First-principles data

CaPdSi in P21/c, dilute Ga solute by DFT-r2SCAN (remark: it replaces Si) -> solution energy E$_{sol}$ at solute saturation 0.00 eV, solute misfit volume 3.2 Å³ per solute atom